Computed values

When Ni3PtGe4 (space group Cmmm) (pressurized to 2 GPa) is calculated with DFT (PBE), the density of states within about 0.2 eV of the Fermi level is 0.481 states/eV per atom.
When Al3P2As (space group Pmm2) (+3.6% shear deformation between [001] and [100]) is calculated with DFT (PBE), the mean electron mass is 0.31 m_e.
When Sr2CuCrO4 (space group P4/mmm) is calculated with DFT (PBE) (remark: not the ground state), the net moment is 0.46 μB/atom.
We ran Stillinger-Weber (force field) on ZnHgSTe (space group P-4m2) (remark: without LO-TO splitting) and found that its top optical phonon is 413 cm-1.
When Ni3IrSi8 (space group R-3m) is calculated with MACE-MPA-0 (machine-learned potential), the shear modulus (Hill average) is 42.19 GPa, the Young's modulus (Hill average) is 116.6 GPa, the elastic constant C11 is 207.2 GPa, the elastic constant C12 is 132.6 GPa, the elastic constant C13 is 138.1 GPa and the elastic constant C33 is 253.7 GPa.
We ran DFT (PBE) on CuPt-ordered In0.5Al0.5P (space group R3m) ((0001)-plane biaxial strain: -4.5%, cell clamped out of plane) and found that its energy relative to the unstrained cell is 56.12 meV/atom and its mean in-plane stress, positive in tension is -9.306 GPa.
We ran HSE06@PBE on PtNa2Cl6 (space group Fm-3m) and found that its theoretical band gap is 2.99 eV.
We ran PBE+D3(BJ) on Ag2H2PCl (space group Pm) (biaxial ε∥ = -0.5%, (100) plane) and found that its volume is 17.3 Å³/atom.
We ran DFT (PBEsol) on ordered Sn0.5Ge0.5O2 (space group P-42_1m) (+3% shear deformation between [001] and [110]) and found that its hole mass (harmonic mean over directions) is 1.415 m_e, its energy relative to the unstrained cell is 3.202 meV/atom and its shear stress is 3.158 GPa.
When 1T-HfSe2 (space group P-3m1) ([11-20] axis strained uniaxially by -1.6%) is calculated with PET-MAD-S 1.6+D3(BJ) (machine-learned potential), the volume is 24.8 Å³/atom.
When ordered Cd0.5Zn0.5Te (space group R3m) (biaxial ε∥ = -4.5%, (0001) plane) is calculated with DFT (PBEsol), the theoretical band gap is 0.61 eV.
We ran DFT (PBE) on ordered Ga1.5Al0.5O3 (space group R3) and found that its hole mass (harmonic mean over directions) is 1.520 m_e.